Simulation summary

NaCoGe2O6 (space group P-31m) was studied in r2SCAN, where its density ρ equals 4.55 g/cm3, its energy above the lowest-energy combination of other phases equals 8 meV/atom and its atomisation energy per atom equals 4.79 eV atom⁻¹.
CuPdO3 (space group P-1) was studied in Meep, on r2SCAN+U with the gap of HSE06, where its wire-grid extinction ratio (ER) at λ = 248 nm equals 34.7 dB and its 248 nm transmittance as a wire-grid polarizer equals 45 %.
Within r2SCAN, WBe2(111) (space group Fd-3m) is found to have a surface energy of 3.3 J m⁻².
Within revTPSS, Pb2ScSbO6 (space group R3) is found to have an average volume per atom of 17 Å³ per atom.
Within PBEsol, LaGe5 (space group Immm) is found to have a shear modulus of elasticity of 42 GPa and a Young's modulus of 107 GPa.
MgIn2S4 (space group C2/m) was studied in r2SCAN+rVV10, where its magnetization M equals 0.0 μ_B/atom.
Within AMSET without the carriers' screening of phonons (r2SCAN's bands fitted to HSE06's, with spin-orbit coupling), Sc2O3 (space group R-3c) (temperature: 900, bands: hse06, carriers: electrons, doping: 19) is found to have an AMSET-calculated electron mobility μe at 900 K of 1 cm²/Vs, a second-best-axis μn at 900 K computed with AMSET of 1 cm²/Vs, a POP share of the total electron scattering rate at 900 K (pure crystal) of 99 %, a Fröhlich scattering rate for electrons in the pristine material at 900 K of 810.1 per ps, a μe (n = 10¹⁹ cm⁻³, 900 K, AMSET) of 1 cm²/Vs and an n-type electrical conductivity from AMSET at a carrier density of 10¹⁹ cm⁻³ and T = 900 K of 1 S/cm.
Within r2SCAN+rVV10, PbTe3 (space group P4/mmm) is found to have an average volume per atom of 33 Å³ per atom.
Within strained cells' stresses (r2SCAN+rVV10), V2O5 (space group C2/m) is found to have a longitudinal modulus CL as entered in AMSET of 131 GPa.
The (100) surface of InGeTe2 (space group P21/c) was studied in r2SCAN+rVV10, where its surface energy equals 0.2 J m⁻².
Within r2SCAN+rVV10, HgAsO2 (space group P21/c) is found to have a formation enthalpy of -0.9 eV atom⁻¹.
Within r2SCAN, MoTc2Si (space group P42/mmc) is found to have a shear modulus of elasticity of 102 GPa and a Young's modulus of 274 GPa.
TaSi2 (space group Fddd) was studied in r2SCAN, where its formation enthalpy equals -0.4 eV atom⁻¹. When TaSi2 (P6222) is measured, the formation enthalpy is -27.9 kcal/mol (298 K).
Cu4Zn3Al (space group Im-3m) was studied in r2SCAN, where its density ρ equals 7.91 g/cm3, its energy above the lowest-energy combination of other phases equals 16 meV/atom, its atomisation energy per atom equals 3.09 eV atom⁻¹ and its DOS(EF) equals 0.22 per eV per atom.
Within r2SCAN+rVV10, K2Li2Ba4Ag4Po3Te9 (space group P1) is found to have a shear modulus of elasticity of 20 GPa and a Young's modulus of 50 GPa.
Within r2SCAN+U, CoSnTa2O8 (space group Immm) is found to have a frequency of the lowest-lying optic mode at the zone centre of 38 1/cm.